DFT results

We ran DD-r2SCAN on the Cr(Zn) defect in zinc-blende ZnSe (overall spin moment 3 μB when the defect charge is +1, 4 μB when it is 0) and found that its donor level (+/0) above E_v is 0.64 eV and its donor level (+/0) below E_c is 2.17 eV. In experiments on ZnSe (F-43m), the defect level above the valence band is 0.44 eV (for Cr, single donor (0/+)).
When a nearest-neighbor Hᵢ–C(O) pair in ordered Hf₀.₅Zr₀.₅O₂ (No. 7) (O site, CN = 2 Hf + 1 Zr, ⟨d⟩ = 2.11 Å, M = 1 μB (q = +2) and 0 μB (q = +1), metastable geometry for q = +1) is calculated with r²SCAN (remark: it has rearranged away from the named sites; one charge is never the lowest (negative U); this method missed its lab check), the double donor level (2+/+) above E_v is 1.63 eV and the double donor level (2+/+) below E_c is 2.83 eV.
We ran HSE06 on a nearest-neighbor V(Al)–Ge(Al) pair in wurtzite aluminum nitride (charge +1, spin 3/2, about Cs symmetry, nucleus: Al with 4 N at 1.87 to 1.90 Å, 4.61 Å from the atom with the most spin) (remark: the isotropic part lacks core polarization) and found that its smallest-magnitude principal value of the ²⁷Al hyperfine tensor is -8.78 MHz, its intermediate-magnitude principal value of the ²⁷Al hyperfine tensor is -9.72 MHz and its largest-magnitude principal value of the ²⁷Al hyperfine tensor is -9.74 MHz.
When the gas-phase silylation Ni(CH2CHCH2)Cp + Si2Cl6 → Ni(SiCl3)Cp + SiCl3CH2CHCH2 is calculated with transition-state theory with Eckart tunneling on ωB97M-V//ωB97X-D3(BJ) (remark: not checked against measurements; needs a change of spin, so may be far slower; another path, which needs no crossing of spins, may set the rate; a far lower saddle may exist), the common logarithm of the high-pressure-limit reaction probability per collision at 100 °C on the triplet potential energy surface is -16.8, the common logarithm of the high-pressure-limit reaction probability per collision at 200 °C on the triplet potential energy surface is -14.4, the common logarithm of the high-pressure-limit reaction probability per collision at 300 °C on the triplet potential energy surface is -12.8 and the common logarithm of the high-pressure-limit reaction probability per collision at 400 °C on the triplet potential energy surface is -11.7.
When an O atom (bonded to 3 In; 2.80 Å from the defect) at an O vacancy holding two H (charge 0; as two H on metals; the missing O was bonded to 2 Ga and 1 Zn; nearest metals Ga at 1.6 Å, Ga at 2.1 Å, Zn at 2.1 Å, Ga at 3.2 Å and In at 3.5 Å) in amorphous multicomponent oxide with In, Ga and Zn cations in a mole ratio of 10:1:1 is calculated with r²SCAN (remark: not checked against measurements; a learned potential made the glass; includes a lasting rearrangement of the glass; with the core hole its sign may differ), the initial-state oxygen 1s core-electron binding energy minus its mean value in the film without defects is -0.37 eV and the initial-state O 1s core-level binding energy shift relative to the same atom in the defect-free structure is 0.20 eV.
We ran HISS + transition-state theory with r2SCAN prefactors on amorphous indium gallium zinc oxide (In:Ga:Zn = 1:3:6 in atomic ratio) with interstitial hydrogen (realization no. 2 of the 154-atom cell) (remark: a learned potential made the glass; the activation energy is too high, to judge by measurements) and found that its base-10 logarithm of the defect diffusivity in cm²/s at 100 °C, Fermi energy at the conduction band edge, with trapping at charge -1 is -17.9 and its base-10 logarithm of the defect diffusivity in cm²/s at 200 °C, Fermi energy at the conduction band edge, with trapping at charge -1 is -14.2.
When the gas-phase formation of MoOF₃I and SiH₂FI from MoOF₄ and SiH₂I₂ via ligand exchange is calculated with ωB97M-V//ωB97X-D3(BJ) (remark: not checked against measurements), the enthalpy change from reactants to products at 298 K is -26.5 kJ/mol, the reaction free energy ΔG at 100 °C and 1 bar is -33.5 kJ/mol, the reaction free energy ΔG at 200 °C and 1 bar is -35.4 kJ/mol, the reaction free energy ΔG at 300 °C and 1 bar is -37.4 kJ/mol and the reaction free energy ΔG at 400 °C and 1 bar is -39.3 kJ/mol.
When Bi diffusion along the coincidence interface between Cu (111) and the N-terminated (0001) face of WC-type TaN (domain-matched at 4:3 surface unit cells, 30° twist, TaN carrying strains of -0.6% and -0.6%) is calculated with RPBE (remark: the same calculation in r2SCAN missed its lab check; an idealized interface), the energy of substitutional Bi above the most favourable Bi configuration there is 0.30 eV and the energy of the Bi–vacancy complex on Cu sites above the most stable Bi configuration there is 0.00 eV.
When a surface P atom (bonded to 3 In, and to C of the adsorbate; 0.3 Å below the adsorbate-free surface's top heavy atom) beside reacted InMe3 (split into C2H6In (on In and P) and CH3 (on P)) on clean (110) surface of InP (adsorbate coverage of 0.68 per nm²) is calculated with r2SCAN on r2SCAN+rVV10 geometries (remark: other products may be lower), the Bader atomic charge q(P) in the electronic ground state is -0.16 e and the Bader atomic charge q(P) in the core-hole final state, hole charge counted is -0.50 e.
We ran HSE06-D3//r2SCAN+rVV10 on InMe3 adsorbed on zinc-blende ZnS(110), with one H2S for each top Zn, a third of them split into SH and H (intact molecule, surface coverage 0.82 nm^-2) (remark: not checked against measurements) and found that its binding energy to the surface (negative if bound) is -0.94 eV.
When a Ga atom (bonded to 4 O; 2.82 Å from the defect) at an O vacancy holding two H (charge +2; as one H on metal and a hydroxyl; the missing O was bonded to 3 Ga; nearest metals Ga at 1.9 Å, Ga at 2.2 Å, Ga at 2.3 Å, In at 3.5 Å and Ga at 3.7 Å) in In-Ga-O in the amorphous phase (In:Ga at. ratio 1:5) is calculated with LAK on r2SCAN geometries (remark: such values missed their lab check; a learned potential made the glass), the NQCC C_Q for Ga-71 is 21.1 MHz.
When an O atom (bonded to 2 In and 2 Zn; 3.04 Å from the defect) at an O vacancy (charge +2; the missing O was bonded to 3 In; nearest metals In at 2.3 Å, In at 2.7 Å, In at 2.8 Å, Zn at 2.9 Å and Zn at 3.0 Å) in In-Zn-O in the amorphous phase (In:Zn at. ratio 2:1) is calculated with LAK on r2SCAN geometries (remark: such values missed their lab check; a learned potential made the glass; includes a lasting rearrangement of the glass), the ¹⁷O quadrupolar coupling constant C_Q is 3.50 MHz.